Simulation summary

Task: estimate the MACE-MPA-0 (machine-learned potential) result for a (110) slab of CaY2Pd (P4/mmm, #123) (5.0 Å film).
Answer: specific surface energy 0.62 J/m^2

Q: What does HSEsol give for a (11-20) slab of Ni2AuSn4 (R-3m, #166) (10.5 Å film) (remark: doubtful: it includes the strain energy of another functional's geometry)?
A: The specific surface energy is 1.04 J/m^2.

Q: What does HSE06 give for a (110) slab of TaW2Mo (F-43m, #216) (9.0 Å film) (remark: doubtful: it includes the strain energy of another functional's geometry)?
A: The specific surface energy is 3.43 J/m^2.

Q: What does PET-OMat-S (machine-learned potential) give for the (100) surface of Pt4Ag (C2/m) (12.2 Å film)?
A: The specific surface energy is 1.67 J/m^2.

Task: estimate the PET-OMat-S (machine-learned potential) result for the (100) surface of Y2Se2Te (Immm) (8.4 Å film).
Answer: specific surface energy 0.70 J/m^2

Q: What does HSE06 give for a (100) slab of Nb2Co2In (P4/mbm, #127) (3.5 Å film) (remark: doubtful: it includes the strain energy of another functional's geometry)?
A: The specific surface energy is 1.47 J/m^2.

Q: What does r²SCAN give for a (0001) slab of Ca3Sn (P6_3/m, #176) (11.0 Å film)?
A: The specific surface energy is 0.68 J/m^2.

Q: What does MACE-MPA-0 (machine-learned potential) give for a (010) slab of BaSr4O5 (C2/m, #12) (7.3 Å film)?
A: The specific surface energy is 0.94 J/m^2.

Q: What does HSE06 give for a (100) slab of EuC2 (europium dicarbide) (I4/mmm, #139) (3.8 Å film) (remark: doubtful: it includes the strain energy of another functional's geometry)?
A: The specific surface energy is 0.69 J/m^2.

Task: estimate the PET-OMat-S (machine-learned potential) result for a (010) slab of Tb2Mo3Si4 (P2_1/c, #14) (6.8 Å film).
Answer: specific surface energy 1.94 J/m^2

Q: What does r²SCAN+rVV10 give for a (100) slab of LiFeO3 (Pnna, #52) (4.8 Å film) (remark: not the ground state; doubtful: it includes the strain energy of another functional's geometry)?
A: The specific surface energy is 1.37 J/m^2.

Task: estimate the SG4 result for a (100) slab of Cs2AgBiCl6 (cesium silver bismuth chloride) (I4/m, #87) (15.1 Å film) (remark: doubtful: it includes the strain energy of another functional's geometry).
Answer: specific surface energy 0.18 J/m^2

Task: estimate the BEEF-vdW result for a (11-20) slab of NbPtCu (P-6m2, #187) (8.6 Å film) (remark: doubtful: it includes the strain energy of another functional's geometry).
Answer: specific surface energy 2.16 J/m^2

Task: estimate the HSE06 result for a (100) slab of Zr4RhGe (I422, #97) (9.8 Å film) (remark: doubtful: it includes the strain energy of another functional's geometry).
Answer: specific surface energy 2.07 J/m^2

Task: estimate the HSE06 result for a (110) slab of Sc3Ir2Cu (P4/mmm, #123) (8.9 Å film) (remark: doubtful: it includes the strain energy of another functional's geometry).
Answer: specific surface energy 1.73 J/m^2

Task: estimate the r²SCAN result for a (110) slab of Ta2Sn (I4/mmm, #139) (10.0 Å film).
Answer: specific surface energy 1.73 J/m^2

Task: estimate the PBEsol result for the (110) surface of Sr2MgAu (P4/mmm) (10.8 Å film).
Answer: specific surface energy 0.52 J/m^2

Q: What does r²SCAN give for a (10-10) slab of Pt3B2 (R-3c, #167) (6.8 Å film)?
A: The specific surface energy is 1.83 J/m^2.

Task: estimate the HSE06 result for a (110) slab of MgYSc4 (P4/mmm, #123) (9.4 Å film) (remark: doubtful: it includes the strain energy of another functional's geometry).
Answer: specific surface energy 1.05 J/m^2

Task: estimate the PBEsol result for a (0001) slab of NbCo3 (R-3m, #166) (20.5 Å film).
Answer: specific surface energy 2.88 J/m^2

Task: estimate the MACE-MPA-0 (machine-learned potential) result for a (110) slab of NbMnCoGa (F-43m, #216) (4.2 Å film).
Answer: specific surface energy 1.75 J/m^2

Q: What does Stillinger-Weber (force field) give for the (11-20) surface of HgZn2S2Se (P3m1) (9.9 Å film)?
A: The specific surface energy is 0.88 J/m^2.

Task: estimate the PBEsol result for a (100) slab of HfZrAs2S2 (Imm2, #44) (7.1 Å film).
Answer: specific surface energy 1.42 J/m^2

Task: estimate the rev-vdW-DF2 result for the (001) surface of LaPtGe2 (Cmcm) (8.8 Å film) (remark: doubtful: it includes the strain energy of another functional's geometry).
Answer: specific surface energy 1.09 J/m^2

Q: What does r²SCAN+SOC give for a (010) slab of Ta2Pd (Fmmm, #69) (12.8 Å film) (remark: doubtful: it includes the strain energy of another functional's geometry)?
A: The specific surface energy is 2.51 J/m^2.

Task: estimate the vdW-DF3-opt1 result for a (101) slab of W2Mo5 (I4/mmm, #139) (9.3 Å film) (remark: doubtful: it includes the strain energy of another functional's geometry).
Answer: specific surface energy 3.73 J/m^2

Task: estimate the LDA result for a (010) slab of MgZn2S3 (Imm2, #44) (17.4 Å film) (remark: doubtful: it includes the strain energy of another functional's geometry).
Answer: specific surface energy 0.70 J/m^2

Task: estimate the r²SCAN result for the (10-10) surface of ZrPdSi (P-62m) (17.1 Å film).
Answer: specific surface energy 2.34 J/m^2

Task: estimate the r²SCAN+D3(BJ)-ATM result for a (100) slab of CdSnO2 (P2_1/m, #11) (11.9 Å film) (remark: doubtful: it includes the strain energy of another functional's geometry).
Answer: specific surface energy 0.72 J/m^2

Task: estimate the r²SCAN+SOC result for a (100) slab of BaGa4 (I4/mmm, #139) (6.8 Å film).
Answer: specific surface energy 0.77 J/m^2

Task: estimate the r²SCAN+rVV10+SOC result for a (11-20) slab of Pb2SnSTe2 (P3m1, #156) (11.0 Å film).
Answer: specific surface energy 0.42 J/m^2

Q: What does HSE06 give for a (100) slab of SrCu3Ge2 (C2/m, #12) (14.2 Å film) (remark: doubtful: it includes the strain energy of another functional's geometry)?
A: The specific surface energy is 0.94 J/m^2.